r2SCAN+rVV10//rev-vdW-DF2 predicts that the CH3C(N)NCH2O* + O* → CH3C(N)NCHO* + OH* step on the (111) surface of Cu (remark: not checked against measurements) has a ΔE_rxn (species adsorbed separately) of -0.89 eV.

r2SCAN+rVV10//rev-vdW-DF2 predicts that the reaction PtO(MeCp)* → PtO* + (MeCp)* on Pt(111) (remark: this method puts whole depositions too far uphill; an adsorbate's ring lies on the surface, and has nearly left its metal) has a ΔE_rxn (species adsorbed separately) of -0.12 eV.